Calculated properties

Formula, Symmetry, Functional, Remark, Energy relative to the P4mm order [meV/atom]
AgCo2Cu, "I-4m2, No. 119", HSEsol, doubtful: it includes the strain energy of another functional's geometry, -9.234
LuNb2ScSi2, "Ima2, No. 46", OFR2, doubtful: it includes the strain energy of another functional's geometry, -3.919
Bi2Na2O2SSe, "Cm, No. 8", HSE06, doubtful: it includes the strain energy of another functional's geometry, -2.491
TaNbWMo, Imm2, LAK, doubtful: it includes the strain energy of another functional's geometry, 1.134
Re2AlGaSi2, I-4m2, r²SCAN, -, 4.442
N2V2WZr, "I-4m2, No. 119", r2SCAN+SOC, doubtful: it includes the strain energy of another functional's geometry, -90.58
Ca2AlGaN2, I-4m2, r2SCAN-L, doubtful: it includes the strain energy of another functional's geometry, 3.154